Simulation summary

We ran r2SCAN on HSE06 geometries on the As–F complex (AsSi–FC) in 4H-silicon carbide (4H polytype, charge +1, spin 1/2, on the hexagonal site of Si and the quasi-cubic site of C, about C1 symmetry, nucleus: Si with 4 C at 1.88 to 1.90 Å, 3.11 Å from the atom with the most spin) and found that its site spin magnetisation (Voronoi-cell integration) is 0.011 electrons.
When the In–S complex (InHf–SO) in baddeleyite-type hafnia (charge 0, spin 1/2, on the O site with 3 Hf at a mean 2.08 Å, about C1 symmetry, nucleus: Hf with 6 O at 2.07 to 2.19 Å and 1 S at 2.46 Å, 2.46 Å from the atom with the most spin) is calculated with DD-PBE0 on HSE06 geometries (remark: this charge is never the stable one), the site spin magnetisation (Voronoi-cell integration) is 0.000 electrons.